Computed values

amorphous In-Ga-Zn-O (In:Ga:Zn = 2:3:1), O atom (neighbours Ga at 1.87 Å (which has 4 O), Ga at 1.87 Å (4 O), Ga at 1.92 Å (4 O)), no defects, quench #8 by LAK ΔSCF on r2SCAN geometries (remark: not checked against measurements; a learned potential made the glass) → O 1s core-level shift (CLS) from the mean O binding energy in the pristine film 0.68 eV
bixbyite In2O3 (Ia-3), Al on In's site next to Hf on In's site, charge +1, on the In site with 6 O at 2.18 Å and the In site with 6 O at 2.13 to 2.23 Å, atom: O with 1 Al at 2.05 Å, 1 Hf at 2.07 Å and 2 In at 2.30 to 2.32 Å, 2.0 Å from the defect by HSE06 ΔSCF on r2SCAN geometries (remark: such values missed their lab check) → O 1s core-level binding energy shift from the defect-free crystal 0.40 eV
amorphous In-Ga-Zn-O (In:Ga:Zn = 3:1:1), O atom (of a hydroxyl; neighbours Zn at 2.10 Å (which has 3 O), In at 2.30 Å (6 O), In at 2.36 Å (6 O); H at 0.981 Å; 0.98 Å from the defect) at interstitial H (charge -1; as a hydroxyl; nearest metals In at 2.6 Å, Zn at 2.8 Å, In at 2.8 Å, In at 2.9 Å and In at 3.0 Å) by r2SCAN ΔSCF (remark: a learned potential made the glass; it may ionize in a larger cell; metals trap two of the electrons, and in HSE06 such forms are almost never as stable as charge +1; includes a lasting rearrangement of the glass; without the cell's charged background, about 0.2 eV higher per unit of positive charge) → O 1s core-level shift (CLS) from the mean O binding energy in the pristine film 0.99 eV
a-Al2O3 on a-InGaZn4O7, O atom (bonded to 2 Al at 1.80 to 1.97 Å, 1 Ga at 1.89 Å and 1 Zn at 2.19 Å; 4.6 Å from the defect's centre; 0.4 Å into the amorphous Al2O3 from the interface) at an O vacancy (charge +2; 1.4 Å into the amorphous InGaZn4O7 from the interface) in a stack by HSE06 ΔSCF (remark: atoms' shifts narrowly missed their lab check; one small model of the interface) → O 1s core-level shift relative to the same atom in the defect-free structure 0.76 eV
bare m-HfO2(-111) surface, O atom (bonded to C and Al, and to Hf of the surface) of intact adsorbed AlMe2(OiPr), surface coverage 0.76 nm⁻² by PBEsol ΔSCF on r2SCAN+rVV10 geometries (remark: not checked against measurements) → ΔBE(O 1s) vs. O bonded to C and Al in AlMe2(OiPr)(g) 0.11 eV
amorphous In-Ga-Zn oxide (In:Ga:Zn = 1:3:6), O atom (neighbours Ga at 1.83 Å (which has 4 O), Zn at 1.85 Å (3 O), Zn at 2.01 Å (4 O); 2.59 Å from the defect) at an O vacancy (charge 0; the missing O was bonded to 2 Ga and 1 Zn; nearest metals Ga at 1.5 Å, Ga at 1.6 Å, Zn at 2.4 Å, Ga at 3.3 Å and Zn at 3.5 Å) by LAK ΔSCF on r2SCAN geometries (remark: not checked against measurements; a learned potential made the glass) → O 1s core-level shift (CLS) from the mean O binding energy in the pristine film 0.02 eV
Al2SiO5 film on the GaN(0001) substrate, O atom (bonded to 1 Si at 1.67 Å and 2 Al at 1.76 to 1.79 Å; 3.1 Å from the defect's centre; 2.3 Å into the amorphous Al2SiO5 from the interface at the Ga face (0001) of GaN) at a Ga dangling bond (backed by three N) with added Cl (charge 0; 0.1 Å into the GaN from the interface at the Ga face (0001) of GaN) in a stack by HSE06 ΔSCF (remark: atoms' shifts narrowly missed their lab check; one small model of the interface; includes a wider rearrangement of the stack) → O 1s binding energy shift relative to the average inside the defect-free amorphous Al2SiO5 0.60 eV
amorphous In-Zn oxide (In:Zn = 2:1), O atom (neighbours Zn at 1.88 Å (which has 4 O), In at 2.09 Å (5 O), In at 2.13 Å (6 O); 3.49 Å from the defect) at an O vacancy (charge +2; the missing O was bonded to 3 In; nearest metals In at 2.1 Å, In at 2.5 Å, In at 2.8 Å, Zn at 3.0 Å and Zn at 3.3 Å) by HSE06 ΔSCF on r2SCAN geometries (remark: not checked against measurements; a learned potential made the glass; includes a lasting rearrangement of the glass; without the cell's charged background, about 0.2 eV higher per unit of positive charge) → O 1s core-level shift (CLS) from the mean O binding energy in the pristine film -0.24 eV
α-cristobalite SiO2(101) with 4.9 single silanols per nm², O atom (in C4H10GaO3; bonded to 2 O) of the adsorbed product of the step O-GaEt2* + O3 → O-GaEt(CH2CH2-OOOH)* (earlier: GaEt3 binds at O-H and loses Et as C2H6), coverage 0.61 per nm² by r2SCAN ΔSCF on r2SCAN+rVV10 geometries (remark: not checked against measurements; the product may have lower forms; less sure, as electrons probably drifted into a level that the hole pulls down) → O 1s chemical shift relative to O with 2 O neighbors in gas-phase O3 -6.88 eV, final-state part of the O 1s core-level shift relative to O bonded to 2 O in gas-phase O3 -2.25 eV
Ga2O3 in the amorphous state, O atom (neighbours Ga at 1.80 Å (which has 4 O), Ga at 1.83 Å (4 O); 2.9 Å from the defect) at an O vacancy holding two H (charge 0; as two H on metals; the missing O was bonded to 3 Ga; nearest metals Ga at 1.7 Å, Ga at 2.1 Å, Ga at 2.9 Å, Ga at 3.2 Å and Ga at 3.5 Å) by LAK ΔSCF on r2SCAN geometries (remark: not checked against measurements; a learned potential made the glass) → O 1s core-level shift (CLS) from the mean O binding energy in the pristine film -0.88 eV
a-HfO2 on a-In2O3, O atom (bonded to 1 Hf at 2.06 Å and 2 In at 2.08 to 2.12 Å; 2.6 Å from the defect's centre; 0.5 Å into the amorphous HfO2 from the interface) at an O vacancy with added F (charge +1; 2.3 Å into the amorphous HfO2 from the interface) in a stack by PBEsol ΔSCF on HSE06 geometries (remark: atoms' shifts narrowly missed their lab check; one small model of the interface; includes this model's interface dipole) → O 1s binding energy shift relative to the average inside the defect-free amorphous In2O3 0.58 eV, oxygen 1s chemical shift excluding final-state screening, referred to the average photoemission line inside the amorphous In2O3 film without the defect 0.31 eV, final-state contribution to the O 1s core-level shift relative to the mean line inside defect-free amorphous In2O3 0.27 eV
Si-terminated bare CoSi2(111) surface (outermost trilayer Si-Co-Si), O atom (bonded to W, and to Si of the surface) of intact adsorbed WOCl4, surface coverage 0.91 nm⁻² by RPBE ΔSCF on r2SCAN+rVV10 geometries (remark: not checked against measurements; partly dissociated, with a bond stretched by over 18%; at best metastable, as a reacted form is lower) → BE(O 1s) + Φ(adsorbate-free surface) − BE(O 1s, O bonded to W in WOCl4 gas) -2.76 eV
amorphous In-Ga-Zn-O (In:Ga:Zn = 4:1:1), O atom (of a hydroxyl; neighbours In at 2.09 Å (which has 5 O), In at 2.28 Å (6 O), In at 2.41 Å (6 O); H at 0.972 Å; 0.97 Å from the defect) at interstitial H (charge +1; as a hydroxyl; nearest metals In at 2.5 Å, In at 2.5 Å, In at 2.8 Å, In at 3.0 Å and In at 3.3 Å) by LAK ΔSCF on r2SCAN geometries (remark: a learned potential made the glass; without the cell's charged background, about 0.2 eV higher per unit of positive charge) → O 1s core-level shift (CLS) from the mean O binding energy in the pristine film 1.81 eV
dimerized Ge(100) (2×1) with a monolayer of Cl, one on each dimer atom, O atom (in O4Ru; bonded to Ru, and to Ge of the surface; one of 2 alike) of reacted RuO4 (inserted into a surface bond), surface coverage 0.78 nm⁻² by r2SCAN ΔSCF on r2SCAN+rVV10 geometries (remark: not checked against measurements; other products may be lower; less sure, as electrons probably drifted into a level that the hole pulls down) → chemical shift ΔE_b of the oxygen 1s binding energy relative to oxygen bonded to ruthenium in RuO4 vapour -3.31 eV, electronic relaxation part of the oxygen 1s XPS shift, referenced to O attached to Ru in RuO4 vapour -2.29 eV
a-InGaZnO4 (cooling rate 3 K/ps), O atom (neighbours Ga at 1.87 Å (which has 4 O), Ga at 1.88 Å (4 O), In at 2.21 Å (5 O)), no defects, quench #6 by HSE06 ΔSCF on r2SCAN geometries (remark: not checked against measurements; a learned potential made the glass) → O 1s core-level shift (CLS) from the mean O binding energy in the pristine film 0.13 eV
monoclinic ZrO2, Ti-for-Zr substitution next to a La-for-Zr substitution, charge -1, atom: O with 3 Zr at 2.04 to 2.13 Å, 2.8 Å from the defect by r2SCAN ΔSCF (remark: such values missed their lab check) → O 1s binding energy shift with respect to the corresponding site in the pristine bulk -0.83 eV, O 1s BE shift referenced to the mean over O sites in the pristine host -0.60 eV, initial-state contribution to the O 1s core-level shift relative to the same site in the perfect crystal -0.79 eV, ΔE_B(O 1s) due to final-state effects (vs. the same site in the pristine host) -0.04 eV
a-Al2O3 on a-SiO2, O atom (bonded to 3 Al at 1.71 to 1.84 Å; 2.3 Å from the defect's centre; 2.8 Å into the amorphous Al2O3 from the interface) at an O vacancy (charge +2; 2.6 Å into the amorphous Al2O3 from the interface) in a stack by r2SCAN ΔSCF on HSE06 geometries (remark: atoms' shifts narrowly missed their lab check; one small model of the interface; not converged with the cell's size) → O 1s binding energy shift relative to the average inside the defect-free amorphous Al2O3 2.90 eV
amorphous SiO2 on an amorphous InGaZnO4 substrate (structural model 2), O atom (bonded to 1 Zn at 1.93 Å and 2 In at 2.06 Å; 2.7 Å from the defect's centre; 2.8 Å into the amorphous InGaZnO4 from the interface) at a Ga vacancy with added H (charge -2; 1.1 Å into the amorphous InGaZnO4 from the interface) in a stack by r2SCAN ΔSCF on HSE06 geometries (remark: atoms' shifts narrowly missed their lab check; one small model of the interface; includes a wider rearrangement of the stack; atoms move off their sites) → O 1s binding energy shift relative to the average inside the defect-free amorphous InGaZnO4 -1.00 eV
amorphous Ga-Zn-O with Ga:Zn = 1:2, O atom (neighbours Zn at 1.95 Å (which has 4 O), Zn at 1.98 Å (4 O), Zn at 2.01 Å (4 O), Zn at 2.02 Å (3 O); 3.26 Å from the defect) at an O vacancy (charge 0; the missing O was bonded to 4 Zn; nearest metals Zn at 1.5 Å, Zn at 1.6 Å, Zn at 1.9 Å, Zn at 2.2 Å and Zn at 3.1 Å) by HSE06 ΔSCF on r2SCAN geometries (remark: not checked against measurements; a learned potential made the glass) → O 1s core-level shift (CLS) from the mean O binding energy in the pristine film -0.28 eV
amorphous In-Ga-O with In:Ga = 2:1, O atom (neighbours Ga at 1.93 Å (which has 5 O), In at 2.08 Å (5 O), Ga at 2.21 Å (4 O), In at 2.40 Å (6 O); 3.01 Å from the defect) at interstitial H (charge -1; as H on metal; nearest metals Ga at 1.6 Å, In at 2.1 Å, Ga at 3.0 Å, Ga at 3.1 Å and Ga at 3.4 Å) by HSE06 ΔSCF on r2SCAN geometries (remark: not checked against measurements; a learned potential made the glass; usually not the lowest form at this charge; without the cell's charged background, about 0.2 eV higher per unit of positive charge) → O 1s core-level shift (CLS) from the mean O binding energy in the pristine film -0.39 eV
clean (0001) face of Al2O3 in the alpha phase, O atom (bonded to C and Ti) of intact adsorbed Ti(OMe)4, surface coverage 0.73 nm⁻² by PBEsol ΔSCF on r2SCAN+rVV10 geometries (remark: not checked against measurements) → core-level O 1s binding-energy shift (relative to O bonded to C and Ti in gaseous Ti(OMe)4) -0.44 eV
amorphous In-Ga-Zn-O (In:Ga:Zn = 3:2:1), O atom (neighbours Ga at 1.95 Å (which has 4 O), Zn at 2.09 Å (5 O), In at 2.20 Å (5 O), In at 2.23 Å (6 O); 2.53 Å from the defect) at an O vacancy holding one H (charge +1; as H on metal; the missing O was bonded to 1 In, 1 Ga and 1 Zn; nearest metals Ga at 1.8 Å, In at 2.1 Å, Zn at 2.3 Å, Ga at 3.1 Å and In at 3.7 Å) by LAK ΔSCF on r2SCAN geometries (remark: not checked against measurements; a learned potential made the glass; without the cell's charged background, about 0.2 eV higher per unit of positive charge) → O 1s core-level shift (CLS) from the mean O binding energy in the pristine film 0.25 eV
hydroxylated h-La2O3(0001) with 10.0 OH nm⁻², O atom (in C3H8AlO2; bonded to C and Al; accepting 2 H bonds from O) of the adsorbed product of the step O-AlMe(OiPr)* + H2O → O-Al(OH)(OiPr)* + CH4 (earlier: AlMe2(OiPr) monomer binds at O-H and loses Me as CH4), surface coverage 0.83 nm⁻² by PBEsol ΔSCF on r2SCAN+rVV10 geometries (remark: not checked against measurements; one of several forms of this termination; the surface is metastable, as it has a lower form; the product may have lower forms; a little less sure, as it converged slowly) → ΔBE(O 1s) vs. O bonded to C and Al in AlMe2(OiPr)(g) -1.67 eV
Al2O3 on 4H-SiC(0001), O atom (bonded to 3 Al at 1.78 to 1.85 Å; 3.2 Å from the defect's centre; 2.7 Å into the amorphous Al2O3 from the interface at the Si face (0001) of 4H-SiC) at an O vacancy (charge +2; 2.9 Å into the amorphous Al2O3 from the interface at the Si face (0001) of 4H-SiC) in a stack by HSE06 ΔSCF (remark: atoms' shifts narrowly missed their lab check; one small model of the interface; includes a wider rearrangement of the stack; atoms move off their sites) → O 1s core-level shift relative to the same atom in the defect-free structure 0.85 eV